{"formula": "HfSSe", "sg": "P2/m", "case": "+1.5% biaxial strain in the (100) plane", "xc": "PBE+D3(BJ)", "maximum first-shell bond length around sulfur [Å]": 2.561, "strain component in the direction normal to (100) [%]": -0.611}
{"formula": "monoclinic In5S5Cl", "sg": "#11", "case": "+0.75% biaxial strain in the (001) plane", "xc": "DFT (PBE)", "maximum first-shell bond length around sulfur [Å]": 2.723, "strain component in the direction normal to (001) [%]": -0.888}
{"formula": "orthorhombic Sn5SSe2Te2", "sg": "#44", "case": "+2% biaxial strain in the (100) plane", "xc": "DFT (PBEsol)", "maximum first-shell bond length around sulfur [Å]": 3.120, "strain component in the direction normal to (100) [%]": -1.307}
{"formula": "orthorhombic Pb3SSe2", "sg": "#71", "xc": "DFT (PBE)", "maximum first-shell bond length around sulfur [Å]": 3.078}
{"formula": "monoclinic Zn2Hg2S2TeSe", "sg": "#6", "case": "-0.5% biaxial strain in the (001) plane", "xc": "DFT (PBE)", "maximum first-shell bond length around sulfur [Å]": 2.616, "strain component in the direction normal to (001) [%]": 0.461}
{"formula": "orthorhombic Mo2S3Se", "sg": "#44", "case": "-1.5% biaxial strain in the (001) plane", "xc": "PBE+D3(BJ)", "maximum first-shell bond length around sulfur [Å]": 2.411, "strain component in the direction normal to (001) [%]": 0.447}
{"formula": "InGaS3", "sg": "Cm", "case": "+1.5% biaxial strain in the (010) plane", "xc": "DFT (LDA)", "maximum first-shell bond length around sulfur [Å]": 2.675, "strain component in the direction normal to (010) [%]": -0.859}
{"formula": "W2MoS9", "sg": "Cmmm", "case": "at 3 GPa", "xc": "DFT (PBE)", "maximum first-shell bond length around sulfur [Å]": 2.340, "volume change [%]": -3.985}
{"formula": "orthorhombic Na2Bi2S3Se", "sg": "#44", "case": "+0.8% uniaxial strain along [001]", "xc": "DFT (PBE)", "maximum first-shell bond length around sulfur [Å]": 3.258, "⟨ε_⊥⟩ [%]": -0.085}
{"formula": "monoclinic BiSbSTe2", "sg": "#8", "case": "+0.8% biaxial strain in the (100) plane", "xc": "PBE+D3(BJ)", "maximum first-shell bond length around sulfur [Å]": 3.044, "strain component in the direction normal to (100) [%]": -0.873}
{"formula": "monoclinic W2Mo2S3Se5", "sg": "#8", "case": "+1% biaxial strain in the (100) plane", "xc": "r²SCAN+D3(BJ)", "maximum first-shell bond length around sulfur [Å]": 2.433, "strain component in the direction normal to (100) [%]": -0.406}
{"formula": "costibite (CoSbS)", "case": "at 2.5 GPa", "xc": "DFT (PBEsol)", "maximum first-shell bond length around sulfur [Å]": 2.535, "volume change [%]": -1.792}